Simulation summary

Within DFT (r2SCAN), nickel monoboride (space group P63/mmc, #194) is found to have a mass density of 6.873 g/cm^3, a mean NN distance of 1.924 Å, a lattice parameter a of 3.347 Å, a unit-cell parameter c of 3.461 Å and an average distance from the Ni site to its 6 nearest neighbors of 2.117 Å. In experiments on NiB (CrB type, Cmcm), the density is 7.13 g/cm³.